Computed values

At the r2SCAN level, In3AlP4 (Pm) shows a lowest optical phonon at the zone centre (negative if imaginary) of 55.63 cm⁻¹.

At the LDA level, orthorhombic PdSn₂ (Pnnm) shows a density of states within about 0.2 eV of the Fermi level of 0.411 states/eV per atom.

At the PBEsol level, rhombohedral Ba₂Mg₃Al (R3̄m) shows a bulk modulus of 28 GPa.

At the optPBE-vdW level, tetragonal AgCuIn₂Se₄ (I4̄) (sheared by +4.5% between the [001] and [100] axes) shows an energy relative to the unstrained cell of 3.688 meV/atom and a shear stress of 0.962 GPa.

According to MACE-MPA-0 (machine-learned potential), SnPb3Se3Te (R3m) has a volume of 33.5 Å³/atom.

According to r2SCAN+rVV10, tetragonal BaSrCa₂P₂O (I4mm) (-1% [001] uniaxial strain) has a computed band gap of 1.08 eV.

At the mBEEF level, monoclinic Li₂InAlSe₂S₂ (C2) (remark: doubtful: it includes the strain energy of another functional's geometry) shows an energy of mixing from Li2InAlSe4 and Li2InAlS4 in the I-42m structure of 3.231 meV/atom.

At the PBEsol level, tetragonal Nb₂RhSi₂ (P4/mbm) shows a density of states within about 0.2 eV of the Fermi level of 0.634 states/eV per atom, a shear modulus (Hill average) of 103.3 GPa, a Young's modulus (Hill average) of 267.8 GPa, an elastic constant C11 of 356.9 GPa, an elastic constant C12 of 141.7 GPa and an elastic constant C13 of 182.3 GPa.